CoNi$_4$(001) [I4/m], 6.9 Å thick layer | PET-OMat-S (machine-learned potential) | surface energy: 2.49 J/m²
Ba$_3$Ga$_2$Si$_4$(001) [C2/m], 8.8 Å thick layer | PET-OMat-S (machine-learned potential) | surface energy: 0.44 J/m²
MgLaPdSi$_2$(100) [I$\bar{4}$m2], 12.5 Å thick layer | HSE (remark: doubtful: it includes the strain energy of another functional's geometry) | surface energy: 1.47 J/m²
GeSb2Se2Te2 [R-3m], (10-11) surface, 10.6 Å film | GGA-PBEsol | surface energy: 0.30 J/m²
RbNaS [P4/nmm], (100) surface, 4.7 Å film | GGA-PBEsol | surface energy: 0.28 J/m²
Y$_3$Sb$_2$S(10$\bar{1}$0) [P$\bar{3}$m1], 14.4 Å thick layer | r2SCAN+D3(BJ) | surface energy: 1.58 J/m²
Ca3Al2Si2 [Immm], (010) surface, 11.1 Å film | HSE12 (remark: doubtful: it includes the strain energy of another functional's geometry) | surface energy: 0.98 J/m²
LaPd$_2$Sn$_2$(010) [C2/m], 13.6 Å thick layer | r2SCAN+SOC (remark: doubtful: it includes the strain energy of another functional's geometry) | surface energy: 1.21 J/m²
TiNbRu$_2$(110) [P4/mmm], 6.5 Å thick layer | HSE (remark: doubtful: it includes the strain energy of another functional's geometry) | surface energy: 2.57 J/m²
ScNi$_2$P$_2$(100) [I4/mmm], 7.4 Å thick layer | vdW-DF (remark: doubtful: it includes the strain energy of another functional's geometry) | surface energy: 1.49 J/m²
inverse Heusler Mn$_2$FeGa(110) [F$\bar{4}$3m], 4.0 Å thick layer | MACE-MPA-0 (machine-learned potential) | surface energy: 1.71 J/m²
NaFeP(101) [P4/nmm], 13.1 Å thick layer | PET-OMat-S (machine-learned potential) | surface energy: 1.05 J/m²
GaSn2Sb [I-42d], (110) surface, 11.2 Å film | optB88-vdW (remark: doubtful: it includes the strain energy of another functional's geometry) | surface energy: 0.58 J/m²
LuBiO$_3$(11$\bar{2}$0) [R3c], 5.9 Å thick layer | r²SCAN | surface energy: 0.77 J/m²
NaLi$_2$LaP$_2$(11$\bar{2}$0) [P$\bar{3}$m1], 8.6 Å thick layer | GGA-PBEsol | surface energy: 0.91 J/m²
CaAuAl$_2$(001) [Cmcm], 7.0 Å thick layer | GGA-PBEsol | surface energy: 1.38 J/m²
LaNbSi$_3$(11$\bar{2}$0) [P6$_3$/mmc], 12.4 Å thick layer | SG4 (remark: doubtful: it includes the strain energy of another functional's geometry) | surface energy: 1.85 J/m²
YNb2O6 [C2/m], (010) surface, 3.8 Å film | HISS (remark: doubtful: it includes the strain energy of another functional's geometry) | surface energy: 0.83 J/m²
HfNbCS(11$\bar{2}$0) [P$\bar{6}$m2], 8.3 Å thick layer | HISS (remark: doubtful: it includes the strain energy of another functional's geometry) | surface energy: 2.39 J/m²
copper germanium sulfide (Cu$_2$GeS$_3$) [Imm2], (010) surface, 22.1 Å thick layer | PET-OMat-S (machine-learned potential) | surface energy: 0.28 J/m²
Hf2FeIn [P4/mmm], (110) surface, 4.3 Å film | WC (remark: doubtful: it includes the strain energy of another functional's geometry) | surface energy: 1.64 J/m²
M'-ytterbium tantalate(010), 10.7 Å thick layer | SevenNet-0+D3(BJ) (machine-learned potential) | surface energy: 0.77 J/m²
Y$_2$RuCo(110) [Fm$\bar{3}$m], 9.4 Å thick layer | r²SCAN (remark: doubtful: the reference from which the result counts may be unsound) | surface energy: 1.28 J/m²
Cu$_2$CdGeS$_3$Te(010) [Cm], 15.8 Å thick layer | r2SCAN+SOC (remark: doubtful: it includes the strain energy of another functional's geometry) | surface energy: 0.48 J/m²